Computed values

Within r2SCAN+U, O6 Pb1 Ti2 in C2/m is found to have a modulus of rigidity of 66 GPa and a Young's modulus (Y) of 173 GPa.
Within r2SCAN+rVV10, Mg3CdSe4 in P-43m is found to have a modulus of rigidity of 16 GPa and a Young's modulus (Y) of 44 GPa.
Mg2S2Cl3 in P-1 was studied in r²SCAN, where its modulus of rigidity equals 10 GPa and its Young's modulus (Y) equals 25 GPa.
Within r²SCAN, Mo2 S2 Sb1 in P2_1/m is found to have a modulus of rigidity of 53 GPa and a Young's modulus (Y) of 133 GPa.